InZnCu2Se4 [I-42m, No. 121] by r2SCAN -> bulk modulus B 65 GPa
SrCrIrP2 [I-4m2] by r2SCAN -> (ρλ)_max (worst transport axis) 52.4 ×10⁻¹⁶ Ω m²
PaCdLiS4 [Imma, No. 74] by r2SCAN -> m*_DOS (electrons) 9.2 m0, N_c at 300 K 6.9e+20 per cm³, energy separation to the next conduction band 0.08 eV, m_h* 1.4 m0, valence band DOS mass 2.3 m0, effective density of states in the valence band at 300 K 8.9e+19 per cm³
Ru3Ta2Si2 [R3m, No. 160] by r2SCAN -> C11 414 GPa, C12 171 GPa, C13 171 GPa, C33 387 GPa, C44 101 GPa, C14 -3.2 GPa